Within HSE06 on r2SCAN geometries, an O atom (bonded to 1 In, 1 Ga and 2 Zn; 3.69 Å from the defect) at an O vacancy holding two H (charge +2; as one H on metal and a hydroxyl; the missing O was bonded to 2 In and 1 Ga; nearest metals Ga at 1.8 Å, In at 2.1 Å, In at 3.0 Å, Ga at 3.7 Å and Ga at 3.7 Å) in amorphous InGaZnO4 (remark: such values missed their lab check; a learned potential made the glass) is found to have an electric quadrupole coupling constant C_Q of the O-17 nucleus of -1.76 MHz.